Computed values

Crystal  Space group  measured  Theory  Result
AlNYb$_3$  Pm$\bar{3}$m  -  DFT (r2SCAN)  enthalpy of formation -0.85 eV per atom
TiTa4C3  R-3m  -  DFT (r2SCAN)  enthalpy of formation -0.80 eV per atom
Na2Ca2N  R-3m  -  optB86b-vdW  ρ$_{calc}$ 1.67 g cm⁻³; ΔE vs. competing phases 3 meV per atom; density of states at the Fermi level 0.37 per eV per atom
AsF$_6$NS$_2$  C2/m  density 2.66 g/cm³ (monoclinic, single crystal, 293 K, X-ray density, X-ray diffraction)  optB86b-vdW  ρ$_{calc}$ 2.81 g cm⁻³; ΔE vs. competing phases 55 meV per atom